Simulation summary

- Na3MnCr2O6 (space group C2/m): HSE06 hybrid DFT calculated band-gap energy 2.94 eV
- Hf2TiC2 (space group C2/m): r2SCAN meta-GGA perceptual lightness L* 70, CIELAB red-green coordinate a* 1, b* 0.00, C* 1
- Ca2HfPt7P3 (space group I-4m2): r2SCAN meta-GGA ΔEf -1.13 eV/atom
- BaCuPo2O7 (space group Ama2): r2SCAN meta-GGA calculated min. direct gap 0.56 eV, calculated Eg (with SOC) 0.59 eV
- Y5In6 (space group Immm): r2SCAN meta-GGA absorption cross section per unit volume of a small sphere in water from 400 to 700 nm 14 μm²/μm³, absorption cross section per unit volume of a small sphere in water from 700 to 1350 nm 5.5 μm²/μm³
- Ba2Ag5AmS6 (space group C2/m): HSE06 hybrid DFT calculated band-gap energy 1.24 eV
- C6H14Ge3N2O6 (space group P2_12_12): r2SCAN+rVV10 shifted to the HSE06 gap photon energy hν at the 1 per micron onset of direct absorption 5.61 eV, calculated optical absorption onset relative to Eg 0.08 eV, photon energy hν at the 10 per micron onset of direct absorption 6.85 eV, absorption coefficient at 589 nm from direct transitions 0.00 per μm, photovoltaic efficiency limit of a 0.5 μm film from direct optical transitions 0.0 %
- Y4Al2P (space group C2/m): r2SCAN meta-GGA density of states at the Fermi energy 0.66 per eV per atom